First-principles data

DFT (PBE) predicts that a neutral N interstitial in layered hexagonal AlN (P63/mmc) (48-atom cell) has a total spin moment ms of the cell of 1 Bohr magnetons and a largest single-site spin moment (m_max) of 0.173 Bohr magnetons. PBE+D3(BJ) gives H(i) (q = 0) in trigonal ordered Hf0.25Zr0.25Ti0.5S2 (P3m1, No. 156) (cell size N_atoms = 36) (remark: doubtful: the moment doesn't fit the electron count, so bands are partly filled on this k-mesh) a total spin moment ms of the cell of 0.624 Bohr magnetons and a largest single-site spin moment (m_max) of 0.138 Bohr magnetons. SevenNet-l3i5 (machine-learned potential) predicts that monoclinic TiSiN2O (Cc, No. 9) has a modulus of rigidity (Hill average) of 42.52 GPa, a modulus of elasticity (Hill average) of 113.7 GPa and a Poisson's ratio (Hill) of 0.337. PBE+D3(BJ) predicts that Sn2AsP (P4/mmm) has a computed electronic band gap of 0.00 eV. MACE-MPA-0 (machine-learned potential) predicts that monoclinic Al2Ga2Sc3Hf (C2/m, No. 12) has a formation energy of -0.47 eV per atom. DFT (PBEsol) predicts that the tetragonal ordered PbS0.5Se0.5(100) surface (P4/nmm, No. 129) (8.6-Å-thick slab) has an E_vac − E_VBM of 4.55 eV. DFT (PBE) gives Nb(Ta) in trigonal WTaS3Se (P3m1, No. 156) (1 out of 4) (remark: doubtful: it includes the strain energy of another functional's geometry) a ΔE_sub of -0.03 eV. SevenNet-0 (machine-learned potential) gives orthorhombic ordered Ga0.5Al0.5As0.75P0.25 (Fmm2, No. 42) a highest Γ-point phonon frequency of the simulation cell of 367.8 cm-1 and a mixing energy relative to GaAlP2 and GaAlAs2 in the P-4m2 structure of -1.780 meV per atom. DFT (PBE) gives Cu substituting for Fe (8-fold site) in Fe3Co2Ni (P4/mmm) (under -3% of biaxial strain in the (001) plane, 16.7% Cu) a lattice parameter a of 2.780 angstrom, an average distance from the impurity site to the 8 nearest atoms of 2.484 angstrom and a relative change in mean atomic volume of -1.064 %. DFT (PBEsol) gives a slab model of the (100) surface of TiO2 (about 12 Å thick, with sulfur in place of the outermost oxygen) a computed electronic band gap of 1.50 eV. SevenNet-0 (machine-learned potential) predicts that monoclinic ordered ScSbSe1.5Te1.5 (Pm, No. 6) has a modulus of rigidity (Hill average) of 5.86 GPa, a modulus of elasticity (Hill average) of 15.18 GPa, a highest Γ-point phonon frequency of the simulation cell of 199.0 cm-1, a Poisson's ratio (Hill) of 0.296, a longitudinal wave velocity of the polycrystalline aggregate of 2.031 km/s and a vt (polycrystal) of 1.094 km/s. vdW-DF-C09 predicts that rhombohedral ordered LiTa0.5Nb0.5O3 (R-3, No. 148) has a hole effective mass (harmonic mean over directions) of 1.686 m_0. DFT (r2SCAN) predicts that the (11-20) surface of TaWMoP3 (P3m1) (9.7 Å film) (remark: doubtful: it includes the strain energy of another functional's geometry) has a surface formation energy of 2.55 J/m². DFT (LDA) gives the rhombohedral PtNi(11-20) surface (R-3m, No. 166) (6.7-Å-thick slab) a DOS within ~0.2 eV of EF of 1.735 states/eV per atom, a spin polarization ratio near the Fermi energy of -55.72 % and a largest single-site spin moment (m_max) of 0.845 Bohr magnetons. DFT (r2SCAN) predicts that V(Sc) (q = 0) in wolframite-type TaScO4 (24-site supercell, all Δμ = 0 relative to the elemental phases) has a formation energy of 15.50 eV. DFT (PBEsol) gives a (111) slab of geversite (PtSb2) (11.2-Å-thick slab) (remark: doubtful: the cells may differ in a second way, such as a distortion that only some of them made, so their differences needn't come from the stated change) a surface formation energy of 1.13 J/m².